Compound & Symmetry & Case & Theory & Peak relaxation-time-normalized power factor at room temperature [×10¹⁰ W/(m K² s)] & Peak relaxation-time-normalized power factor at 600 K [×10¹⁰ W/(m K² s)] & Peak relaxation-time-normalized power factor at 900 K [×10¹⁰ W/(m K² s)] \\
\hline
SnZnMgSe4 & I-4, No. 82 & electron carriers & HSE06+SOC & 3.8 & 12 & 23 \\